Simulation summary

Calculations on Au4Ag3CdIn [Cm] with r2SCAN+rVV10 (remark: doubtful: it includes the strain energy of another functional's geometry) yield an Au$_{4}$Ag$_{3}$In$_{2}$–Au$_{4}$Ag$_{3}$Cd$_{2}$ mixing energy (C2/m endmembers as reference) of 4.442 meV per atom.